Simulation summary

bare (001) surface of the monoclinic polymorph of HfO2, ordered monolayer of the alcohol C8H18O (R-OH → RO* + H*, R = octyl, H* on a surface anion), 3.79 molecules per nm², 1 per cell; rev-vdW-DF2 (remark: not checked against measurements); grafting energy per molecule from the vapour onto the ungrafted surface (favourable when negative) -2.69 eV; area-normalized reaction energy with respect to the uncoated substrate and the vapor (negative values favorable) -10.2 eV/nm²
hydroxylated α-Al2O3(0001) slab with 15.3 bridging OH per nm² of surface, ordered monolayer of the silanetriol C6H8O3Si (O-H* + R-Si(OH)3 → O-Si(OH)2R* + H2O, R = phenyl), 5.11 molecules per nm², 2 per cell; BEEF-vdW on rev-vdW-DF2 geometries (remark: not checked against measurements; the silanes aren't cross-linked); grafting energy per molecule from the vapour onto the ungrafted surface (favourable when negative) 1.04 eV
clean copper (111) surface, ordered monolayer of the thiol C11H24S (R-SH → RS* + ½ H2, R = undecyl), 4.55 molecules per nm², 1 per cell; optB88-vdW on rev-vdW-DF2 geometries (remark: not checked against measurements; without the metal adatoms that real thiolates bind); grafting energy per molecule from the vapour onto the ungrafted surface (favourable when negative) -2.33 eV
bare W(110), ordered monolayer of the phosphonic acid C6H6F9O3P (R-PO(OH)2 → RPO3H* + ½ H2, R = 1H,1H,2H,2H-perfluorohexyl), 2.83 molecules per nm², 1 per cell; BEEF-vdW on rev-vdW-DF2 geometries (remark: not checked against measurements); grafting energy per molecule from the vapour onto the ungrafted surface (favourable when negative) -2.50 eV; bare-substrate work function 5.07 eV